DFT results

Compound & Symmetry & System & Method & Remark & Result \\
\hline
PtNi2 & - & (110) film, about 8 Å thick ({100} on the underlying cubic axes), with Au for the outermost Pt & DFT-LDA & - & D(E) averaged from about 0.2 eV below to about 0.2 eV above E$_{F}$ 1.691 states/eV per atom; degree of spin polarisation around E$_{F}$ -65.94 %; maximum local spin moment 0.663 μ_B \\
alpha-Co$_{2}$Si & - & neutral Co antisite on the Si site, 24-atom supercell, Si-rich conditions & DFT (PBE) & - & ΔE$_{f}$ 2.61 eV \\
ordered Al$_{0.5}$In$_{0.5}$As$_{0.25}$Sb$_{0.75}$ & #35 & - & DFT (PBE) & doubtful: it includes the strain energy of another functional's geometry & energy relative to the composition-weighted average of Al$_{4}$AsSb$_{3}$ and In$_{4}$AsSb$_{3}$ in their P$\bar{4}$3m forms 12.01 meV per atom \\
Nb2 Re2 Sc1 Ta1 & #44 & Zr incorporated on the Nb sublattice, 12.5% Zr-doped & DFT (r2SCAN) & - & D(E) averaged from about 0.4 eV below to about 0.4 eV above E$_{F}$ 0.497 states/eV per atom \\
Al2 As4 B1 Ga1 & #6 & neutral Ga vacancy, pure-element reservoirs, 32-atom supercell & DFT (PBEsol) & doubtful: it includes the strain energy of another functional's geometry & ΔE$_{f}$ 2.75 eV \\
Co1 Mg6 Ni2 & #3 & - & DFT (PBEsol) & - & volumetric mass density 3.577 g/cm3; nearest-neighbor distance averaged over all atoms 2.613 Å; lattice parameter a 5.120 Å; unit-cell edge length b 13.10 Å; c 5.127 Å; cell angle beta (conventional cell) 119.6 ° \\
O2 Pb1 Sn1 & #74 & freestanding sheet, N = 2 layers & SCAN & - & E$_{vac}$ − E$_{CBM}$ 2.83 eV \\
N8 Sn3 Zr3 & #166 & - & PET-OMat-S (machine-learned potential) & - & K$_{0}$ 169 GPa \\
Co1 Fe4 Mn2 Pt1 & #123 & - & optB88-vdW & - & D(E) averaged from about 0.4 eV below to about 0.4 eV above E$_{F}$ 1.240 states/eV per atom; degree of spin polarisation around E$_{F}$ 4.03 %; maximum local spin moment 2.460 μ_B \\
(11$\bar{2}$0) Ca1 Mg1 S2 surface & #166 & 7.7-Å-thick slab & DFT (PBEsol) & - & E$_{vac}$ − E$_{CBM}$ 2.48 eV \\
SrSnP & - & (100) film, about 9 Å thick (on the ordered crystal's own axes) & DFT (PBE) & - & D(E) averaged from about 0.2 eV below to about 0.2 eV above E$_{F}$ 0.355 states/eV per atom \\
Pt1 Se2 & - & Hf incorporated on the Pt sublattice in a sheet, 1 out of 12 & DFT (r2SCAN) & - & lattice parameter a 3.692 Å; vertical distance between the top and bottom atoms 2.938 Å; average distance from the dopant site to its 6 nearest neighbors 2.678 Å; areal strain based on area per atom -0.654 % \\